Simulation summary

We ran r2SCAN on huntite-type Fe3YB4O12 (R32) and found that its magnetization M is 0.25 Bohr magnetons per atom.

We ran PBE+U on CrRuSr3O7 (Amm2) and found that its magnetization M is 0.02 Bohr magnetons per atom.

When CrW2O9 (P4/mmm) (on the lattice of W2MoO9) is calculated with r2SCAN, the magnetization M is 0.00 Bohr magnetons per atom.

When Ni (Fm-3m) is calculated with LDA, the magnetization M is 0.61 Bohr magnetons per atom. In experiments on it, the saturation moment per atom is 0.606 μB (at absolute zero).

When Mn2LaSi2 (I4/mmm) (+1.5% uniaxial strain along [110]) is calculated with PBE, the magnetization M is 0.72 Bohr magnetons per atom. In the lab, unstrained Mn2LaSi2 (ThCr2Si2 type, I4/mmm) shows a saturation moment per atom of 0.616 μB (powder, 4.2 K, at 20 kOe, Faraday method).

We ran LDA on rhombohedral NiF3 (R-3c) and found that its magnetization M is 0.25 Bohr magnetons per atom.

When PtMnO3 (R3c) is calculated with PBE, the magnetization M is 0.00 Bohr magnetons per atom.

We ran PBE on Co3N (P6322) and found that its magnetization M is 0.73 Bohr magnetons per atom.

When MnCd2SiO6 (Fm-3m) is calculated with PBEsol (remark: not the ground state), the magnetization M is 0.30 Bohr magnetons per atom.

We ran r2SCAN on Rh3VO6 (Cmmm) and found that its magnetization M is 0.29 Bohr magnetons per atom.

When CrTlKO3 (Cmcm) is calculated with PBE+U, the magnetization M is 0.00 Bohr magnetons per atom.

We ran LDA on TiKSe2 (R3m) (-4.5% biaxial strain in the (0001) plane) and found that its magnetization M is 0.00 Bohr magnetons per atom.